Computed values

We ran r2SCAN on H at the Σ9 symmetric tilt GB in fcc Cu with boundary plane (221) and tilt axis [1-10] (interstitial, 1.3 solute atoms/nm²) and found that its minimum H-Cu distance is 1.78 Å, its QTAIM (Bader) atomic charge of the H solute is -0.27 e and its additional expansion perpendicular to the boundary plane vs. the clean boundary is 0.01 Å.